Computed values

Task: estimate the PBEsol result for ordered AlAs0.875P0.125 (P3m1).
Answer: atomic volume 23 Å^3/atom

Task: estimate the PBE0@PBE result for a nanosheet of ordered Hf0.5Zr0.5S2 (C2/m) (1-layer).
Answer: E_vac − E_VBM 7.3 eV

Task: estimate the PBE result for a (10-10)-oriented surface of magnesium zinc oxide (MgZn5O6) (P31m) (4.9 Å thick).
Answer: surface energy γ 0.9 J m-2

Task: estimate the PBE result for a (11-20)-oriented intermetallic CoNiAl surface (P3m1) (6.5 Å thick).
Answer: work function φ 4.3 eV